Calculated properties

a-InGaZnO4 model prepared by cooling at 3 K/ps, O atom (bonded to 3 Ga; 3.97 Å from the defect) at interstitial H (charge -1; as a hydroxyl; nearest metals Ga at 2.4 Å, In at 2.4 Å, Zn at 2.4 Å, In at 2.7 Å and Ga at 3.4 Å)
functional: DFT-r2SCAN
remark: such values missed their lab check; a learned potential made the glass; metals trap two of the electrons, and in HSE06 such forms are almost never as stable as charge +1; includes a lasting rearrangement of the glass
C_Q(¹⁷O): 4.58 MHz
electric-field-gradient (EFG) asymmetry η: 0.18